Simulation summary

amorphous 1:1:2 indium-gallium-zinc oxide, Ga atom (bonded to 4 O; 2.64 Å from the defect) at an O vacancy (charge +2; the missing O was bonded to 1 Ga and 2 Zn; nearest metals Zn at 1.9 Å, Zn at 2.1 Å, Ga at 2.6 Å, Ga at 3.1 Å and Zn at 3.2 Å) / r2SCAN meta-GGA (remark: not checked against measurements; a learned potential made the glass; without the cell's charged background, about 0.2 eV higher per unit of positive charge; with the core hole its sign may differ) / Ga 1s binding energy shift without final-state effects, relative to the Ga average in the defect-free film: 0.30 eV / change in the atom's initial-state Ga 1s binding energy on introducing the defect: 0.57 eV
the reaction AlH(CH3)I* → Al(CH3)I* + H* on Al-terminated γ-TiAl(110) / rev-vdW-DF2 (remark: this method missed its lab check; the saddle has no imaginary mode on a rigid slab; the saddle is mainly another motion than the bond's breaking) / activation barrier relative to the adsorbed reactant: 0.01 eV / transition-state energy relative to the gas-phase reactant: -1.89 eV